Simulation summary

## clean MgO(100) surface, ordered monolayer of the phosphonic acid C4H11O3P (R-PO(OH)2 → RPO3H* + H*, R = butyl, H* on a surface anion)
r2SCAN+rVV10 on rev-vdW-DF2 geometries results
remark: not checked against measurements; a small difference, which magnifies errors
reaction energy ΔE$_{r}$ per molecule inserted into the monolayer (from 3.25 to 3.79 molecules/nm², negative if downhill): -2.3 eV

## (110) face of bare tungsten, ordered monolayer of the carboxylic acid C8H8O2 (R-COOH → RCOO* + ½ H2, R = benzyl)
BEEF-vdW on rev-vdW-DF2 geometries results
remark: not checked against measurements; a small difference, which magnifies errors; at one density or more, a carboxylate has bent over, and binds through its carbon too
reaction energy ΔE$_{r}$ per molecule inserted into the monolayer (from 4.04 to 4.72 molecules/nm², negative if downhill): -1.8 eV